Calculated properties

compound & space group & system & functional & remark & result & expt. \\
\hline
4H-ZnS & P6$_{3}$mc & neutral vacancy on the zinc sublattice (site 2 of 2), Zn-rich chemical potentials, 32 atoms per supercell, biaxial ε$_{∥}$ = +1.6% in (0001) & PET-OMat-S (machine-learned potential) & - & formation energy 3.88 eV & - \\
rutile IrO$_{2}$ & - & (100) facet, 11.4 Å thick film & DFT (PBEsol) & - & density of states within about 0.2 eV of the Fermi level 0.808 states/eV per atom & - \\
Sc$_{2}$Ge$_{2}$S$_{5}$ & - & isolated sheet & WC & - & electron affinity 5.19 eV & - \\
β-Y2Si2O7 & C2/m & neutral O vacancy (site 1 of 3), 33-atom cell & DFT (PBEsol) & - & mean outward shift of the defect site's first shell of neighbours -0.044 Å; largest shift of a host atom 0.631 Å & - \\
In$_{6}$P$_{5}$Sb & Pm & lead substituting for indium (site 6 of 6), site fraction 1/12 & TPSS & doubtful: it includes the strain energy of another functional's geometry & substitution energy 1.30 eV & - \\
Na2Mg2SbP & Cm & - & MACE-MPA-0 (machine-learned potential) & - & bulk modulus 27 GPa & - \\
rammelsbergite (NiAs2) & Pnnm & (001) surface, 8.8 Å film & DFT-LDA & - & density of states within about 0.2 eV of the Fermi level 0.496 states/eV per atom & - \\
In2AlP2Sb & Imm2 & (010) surface, 10.7 Å film & DFT-LDA & - & electron affinity 4.41 eV & - \\
Ga$_{3}$PAsSb & P3m1 & (11$\bar{2}$0) facet, 4.1 Å thick film & DFT (PBEsol) & - & electron affinity 3.76 eV & - \\
NbMoS$_{4}$ & P$\bar{6}$m2 & neutral sulfur on the niobium site, 24-atom cell, μ$_{i}$ = μ$_{i}$(pure element) & DFT (PBE) & doubtful: it includes the strain energy of another functional's geometry & formation energy 4.96 eV & - \\
Sn3TiS4Se4 & P3m1 & Sc substituting for Sn (site 3 of 3), 1 in 12 & PBE+D3(BJ) & - & lattice constant a 3.684 Å; lattice constant c 23.25 Å; mean distance from the doped site to its 6 nearest neighbours 2.635 Å; change in volume per atom -1.121 % & - \\
InGaAs$_{2}$ & P3m1 & - & DFT-LDA & - & calculated band gap 0.00 eV & Ga0.5In0.5As (alloy): band gap = 0.8 eV (polycrystal, 100 K, direct, n = 5e16 to 2.5e18 cm-3, photoconductivity) \\
HfZr$_{2}$Ni$_{3}$Al$_{3}$ & Amm2 & - & DFT-LDA & doubtful: it includes the strain energy of another functional's geometry & formation energy -0.68 eV/atom & - \\
AgAuPb$_{8}$ & C222 & - & SevenNet-l3i5 (machine-learned potential) & - & volume 29.7 Å³/atom & - \\
SnGe$_{6}$Si$_{3}$ & R3m & neutral vacancy on the germanium sublattice (site 4 of 6), 30-atom host supercell & DFT (r2SCAN) & - & density of states within about 0.4 eV of the Fermi level 0.187 states/eV per atom & - \\
TiPtSi2 & Pmc21 & (010) surface, 4.7 Å film & DFT (PBE) & - & density of states within about 0.2 eV of the Fermi level 0.794 states/eV per atom & - \\